According to r2SCAN, Bi solute in the Σ19 (331)/[11̄0] symmetrical tilt grain boundary of fcc Cu (solute on the Cu site 0.9 Å away from the interface plane, boundary area of 1.11 nm² per solute atom) (remark: this method missed its lab check) has a solute segregation energy, referenced to a substitutional site in bulk Cu (negative values favour segregation) of -0.42 eV. At the r²SCAN+rVV10 level, a single W adatom on Pt(100) (remark: this method missed its lab check on metal adatoms; a lower site may have been missed; the adatom is metastable, as it's lower once it enters or rearranges the surface) shows an adsorption energy referenced to the isolated gas-phase atom (negative if bound) of -7.987 eV. At the r²SCAN+rVV10 level, w-AlN with 12.5% of the cation sites occupied by Mg and 12.5% by Zr (dopants in fully substituted c-axis columns) (Al₃₆Mg₆Zr₆N₄₈ cell relaxed to zero stress, spatially uniform P reversal passing through the layered hexagonal configuration) shows a volume per cation at the transition state of 21.20 Å3, a lattice parameter ratio c/a of the transition-state structure of 1.281 and a calculated bandgap energy (at the transition state) of 2.30 eV. At the PBEsol level, the band of the skeletal bend at N bonded to two C, Ge and Hf (mixed with the Ge-N stretch of N bonded to two C, Ge and Hf; skeletal bend at Hf bonded to two Ge and three N; one mode per cell) at the reacting site after the step Hf(NMe2)4 → Hf(NMe2)3* + NMe2* on bare buckled-dimer Ge(100)-p(2×2) surface (cell area 1.3 nm²) (remark: not checked against measurements; another conformer than in r2SCAN+rVV10; the product may have lower forms) shows an IR intensity per cell with the field normal to the surface of 2.5 km/mol. According to optB86b-vdW on r²SCAN geometries, dissolved Mo in Al (Fm-3m) (remark: the same calculation in r2SCAN missed its lab check on differences between solutes) has an equilibrium Ea for diffusion via vacancies, from the ground-state site of 2.73 eV. According to r2SCAN, Bi on As's site in zinc-blende InAs (F-43m) (neutral) has a Bi displacement from the ideal lattice site of 0.00 Å. At the rev-vdW-DF2 level, the reaction CH3NH* → CH3N* + H* on Al-terminated Ni2Al3(10-11) (remark: not checked against measurements) shows a ΔE of reaction with adsorbates at infinite separation of -0.03 eV. At the r2SCAN level, Nb at the Σ5 (310)[001] symmetric tilt grain boundary in fcc Ir (one solute atom per 0.94 nm²) (remark: this method missed its lab check) shows an E_seg,min (from a bulk Ir substitutional site, negative if bound) of -0.34 eV. At the RPBE//r²SCAN+rVV10 level, the removal of one surface atom as HfF(g) on F-covered HfN(100) at a coverage of 4.9 F atoms/nm², starting from the clean surface (0.81 nm² surface cell) (remark: not checked against measurements; an upper bound; r2SCAN+rVV10's magnetism here may be an artefact) shows a removal energy at the easiest site found, with any ligands taken from the surface of 6.34 eV. According to DD-r²SCAN, the O–vacancy complex (O_{N}–V_{N}) in β-trisilicon tetranitride (first N site 3-coordinate by Si, mean 1.73 Å, second N site 3-coordinate by Si, mean 1.74 Å, spin-only moments 0 μB (charge +2) and 1 μB (charge +1), charge +2 in a higher-lying local minimum) (remark: one charge is never the lowest (negative U); the pair isn't bound at some charges) has a (+/2+) charge transition level above the VBM of 2.29 eV and a (+/2+) charge transition level below the CBM of 4.66 eV. According to HSE06 on r²SCAN+rVV10 geometries, rock salt ZnO with Li on 4.17% of the cation sites and Sc on 4.17% of the cation sites (stress-free, one quasi-random Zn44Li2Sc2O48 cell) (remark: this method missed its lab check) has a calculated bandgap energy (counting any defect levels) of 3.02 eV. According to binary-encounter-Bethe (BEB) theory on Hartree-Fock orbitals with an ωB97M-V threshold, gaseous TaBr2 (name: tantalum dibromide) (remark: not checked against measurements; a ground state's spin is unsure) has a total electron impact ionisation cross-section at 8 eV of 0.0163 Å², a total electron impact ionisation cross-section at 10 eV of 0.459 Å², a total electron impact ionisation cross-section at 12 eV of 1.11 Å² and a total electron impact ionisation cross-section at 15 eV of 3.58 Å². At the DD-RSH-CAM level, Fe on In's site in InAlP2 (P-4m2) (remark: this method missed its lab check) shows a max. stable charge state q of 0.00 e and a lowest stable charge state of -1 e. At the PBE0-D3(BJ) level, the gas-phase reaction AlMeCl2 + NH3 → AlMeCl(NH2) + HCl (remark: not checked against measurements) shows a reaction entropy ΔSr (298 K, 1 bar) of -9 J/(mol K). According to r²SCAN on r²SCAN+rVV10 geometries, an N atom (in a molecule with no bond to the surface; bonded to 2 C and Hf; one of 3 alike) of intact adsorbed HfCp(NMe2)3 on (101)-oriented α-cristobalite SiO₂ with surface concentrations of 2.4 × 10¹⁴ OSi(CH3)3/cm² and 2.4 × 10¹⁴ OH/cm² (0.61 nm⁻² coverage) (remark: one of several forms of this termination) has a Bader atomic charge q(N) in the electronic ground state of -1.31 e, a Bader atomic charge q(N) in the core-hole final state, hole charge counted of -1.20 e, a Bader electrons gained by the adsorbate upon core-hole creation (overestimates the charge transfer) of 0.05 and an initial-state N 1s CLS range over like atoms (max − min) of 0.15 eV. According to HSE06, a substitutional Pt impurity at the Li site (Pt_{Li}) in ferroelectric lithium metatantalate (Δμi = 0 for all elements, relative to the elemental phases) (remark: a hybrid suits this metal reservoir poorly; not checked against measurements) has a defect formation enthalpy with the Fermi energy at midgap of 4.47 eV, an equilibrium charge state for a mid-gap Fermi level of 3 e, an E_f(q = +5, EF = E_VBM) of -4.67 eV, an E_f(q = +4, EF = E_VBM) of -4.29 eV, an E_f(q = +3, EF = E_VBM) of -3.67 eV and an E_f(q = +1, EF = E_VBM) of 2.81 eV. At the HSE06 level, the Al–Mn complex (Al_{Ga}–Mn_{Ga}) in wurtzite gallium(III) nitride (P6₃mc) (charge -1, spin 5/2, about C1 symmetry, nucleus: Ga with 4 N at 1.90 to 1.96 Å, 3.2 Å from the atom with the most spin) (remark: the isotropic part lacks core polarization) shows a smallest-magnitude principal value of the ⁶⁹Ga hyperfine tensor of 7.31 MHz, a ⁶⁹Ga principal hyperfine coupling constant (second largest in magnitude) of 8.15 MHz and a largest-magnitude principal value of the ⁶⁹Ga hyperfine tensor of 9.40 MHz. At the r²SCAN-D4/SMD//B3LYP-D4 with 12 explicit outer waters level, the aqueous equilibrium [Hf(OH)2(H2O)6]²⁺ + C4H6O5 ⇌ [Hf(C4H4O5)(H2O)5]²⁺ + 3 H2O (ligand, in any protonation state: L-malate) (remark: not checked against measurements, and ωB97M-V/SMD's mean absolute error on binding constants is 2.5 log units) shows a logarithm of the equilibrium constant (log_10 K) at 25 °C of 4.9. According to RPBE//r²SCAN+rVV10, the reaction Al* + 3 F* + CH4(g) → Al vacancy + AlF2(CH3)(g) + HF(g) at a top Al atom (originally bonded to 3 F and 3 O) on fluorinated α-Al2O3(0001), with 10.2 F per nm² (in a rebuilt form of the surface, 1.37 nm² cell) (remark: r2SCAN+rVV10 missed its lab check on which materials etch; the surface has many rebuilt forms, and lower ones may exist) has an overall energy of reaction per atom etched of 4.41 eV. At the r²SCAN+rVV10 on rescaled rev-vdW-DF2 geometries level, outward diffusion of F at the Al-terminated θ-CuAl2(001) surface (1.4 F atoms/nm², from its most stable site up to 2.15 Å deep to that on the surface) (remark: not checked against measurements) shows an overall activation barrier Ea (not ZPE-corrected) of 0.88 eV. At the r2SCAN level, H-decorated B_Si near the interface of SiO₂ on Si(001), interface model 2 (2.8 angstroms inside the silicon from interface 1) (remark: one site in one model; the same calculation in HSE06 missed its lab check) shows an E(0/-1) − EV, with EV of Si of 0.70 eV. At the HSE06 on r²SCAN geometries level, an In atom (bonded to 5 O; 3.82 Å from the defect) at interstitial H (charge -1; as H on metal; nearest metals Zn at 1.6 Å, In at 2.3 Å, In at 2.6 Å, Zn at 3.7 Å and Ga at 3.7 Å) in amorphous 3:1:1 indium-gallium-zinc oxide (remark: such values missed their lab check, which had only other elements; a learned potential made the glass; usually not the lowest form at this charge; includes a lasting rearrangement of the glass) shows an indium-115 quadrupolar coupling C_Q of -207 MHz. At the r²SCAN+rVV10//rev-vdW-DF2 level, the Al(C₂H₅)₃* → Al(C₂H₅)₂* + C₂H₅* step on Al-terminated RuAl(100) already holding 1.9 PF₃* per nm² (surface cell area 1.07 nm²) (remark: the same calculation in rev-vdW-DF2 missed its lab check on clean surfaces' barriers; an adsorbed state may be short-lived; no saddle, and the path may rise further) shows a forward barrier on the proposed reaction coordinate, measured from the adsorbed reactant of 0.70 eV. According to r²SCAN molecular dynamics, one impact of a neutral 50 eV Ar atom on MoS₂ (monolayer) (incidence angle 55° from the surface normal, impact parameters 1.18 and 1.53 Å to two top-layer S atoms, slab at 0 K, depth measured from the topmost host atom, positive inward) (remark: one trajectory, not a mean) has a kinetic energy of the substrate at t = 26.5 fs of 2.24 eV, a kinetic energy of the substrate at t = 27.5 fs of 3.12 eV, a kinetic energy of the substrate at t = 41.7 fs of 4.20 eV, a kinetic energy of the substrate at t = 58.2 fs of 9.50 eV, a kinetic energy of the substrate at t = 80 fs of 9.05 eV and a kinetic energy of the substrate at t = 96 fs of 6.85 eV. According to r2SCAN, an O atom (bonded to 1 Ga and 2 Zn; 2.81 Å from the defect) at interstitial H (charge +1; as a hydroxyl; nearest metals Ga at 2.3 Å, Zn at 2.4 Å, Ga at 2.4 Å, Ga at 2.6 Å and Zn at 2.7 Å) in amorphous GaZnO_x (Ga/Zn = 1/2) (remark: not checked against measurements; a learned potential made the glass; without the cell's charged background, about 0.2 eV higher per unit of positive charge; with the core hole its sign may differ) has an initial-state O 1s binding energy relative to the average for oxygen in the defect-free film of -0.28 eV and a ΔEB(O 1s, initial state) with respect to the same site in the defect-free cell of -0.01 eV. At the HSE06 ΔSCF on r²SCAN+rVV10 geometries level, an S atom (bonded to O of the surface) of adsorbed atomic S on a-HfO₂ (6.7 OH/nm²) (0.84 nm⁻² coverage) (remark: its lab check passed, but had no case like this; one small patch, and a learned potential made the glass; a bond of the surface opens) shows a S 2p3/2 BE (vs. E_vac of the adsorbate-free surface, one-point calibration to experiment) of 167.33 eV. At the TASK level, oxygen vacancy with 2 incorporated hydrogen atoms near the interface of amorphous SiO₂ on amorphous InGaZnO₄ (d_int = 2.2 Å (in a-InGaZnO₄, from interface #2)) (remark: one site in one model; one charge is only metastable; the glass itself may hold the carrier; the passivant doesn't stay bonded at the defect; a nearby site is lower; a lower state of another sort isn't counted; includes a wider rearrangement of the stack; an unsure charge correction; the same calculation in HSE06 missed its lab check) shows a (+4/+3) charge transition level above the VBM of amorphous InGaZnO₄ of 2.90 eV. According to TASK, interstitial hydrogen near the interface between amorphous Al₂O₃ and the underlying amorphous Si₃N₄ (3.8 Å from interface 2 in a-Si₃N₄, bonded to 1 N for q = +1 and to 1 Si for q = -1) (remark: one site in one model; a metastable level in HSE06; its rebonding leaves an atom further out short of a bond; the H stays a proton, with its electrons on the stack's own atoms; the same calculation in HSE06 missed its lab check) has a (+1/0) charge transition level above the VBM of amorphous Si₃N₄ of 2.89 eV. At the transition-state theory with Eckart tunneling on ωB97M-V//ωB97X-D3(BJ) level, the gas-phase abstraction Cu(hfac)(cod) + H → Cu(cyclo[CH2CH2CHCHCH2CHCHCH])(hfac) + H2 (cod: 1,5-cyclooctadiene, hfac: hexafluoroacetylacetonate) (remark: not checked against measurements) shows a log10 rate constant (cm3 molecule-1 s-1, 100 °C, high-P limit) of -13.4, a log10 rate constant (cm3 molecule-1 s-1, 200 °C, high-P limit) of -12.9, a log10 rate constant (cm3 molecule-1 s-1, 300 °C, high-P limit) of -12.5 and a log10 rate constant (cm3 molecule-1 s-1, 400 °C, high-P limit) of -12.2. According to r²SCAN+rVV10, a neutral Te atom on Ge's site in H-covered Ge(110) (1.36 nm² cell) (remark: this method missed its lab check; includes a rearrangement of the surface) has an E(layer 2) − E(layer 6) of -0.98 eV. At the r²SCAN+rVV10//rev-vdW-DF2 level, CH2 adsorbed on Mo(321) precovered with 7.2 CH3 per nm² (1.11 nm² cell) (remark: the same calculation in rev-vdW-DF2 missed its lab check on clean surfaces; the search may have missed a lower arrangement of the layer) shows an energy of formation from CH₄(g) and H₂(g) of 0.35 eV and a change in adsorbate binding energy from the clean surface (positive = weakened, negative = strengthened) of 0.09 eV. According to r²SCAN+rVV10, the reaction Si-H* + Ta(NtBu)(NEt2)3 → Si-Ta(NtBu)(NEt2)2* + HNEt2 (ligand exchange on a hydrogen-ended surface) on Si(100)-(2×1) with a monolayer of hydrogen (one H on every dimerized Si) (1.18 nm² supercell) (remark: crowded by its periodic images) has a ZPVE correction to ΔE‡ referenced to the adsorbed reactants of -0.04 eV and a ZPE(TS) − ZPE(separated reactants) of -0.05 eV.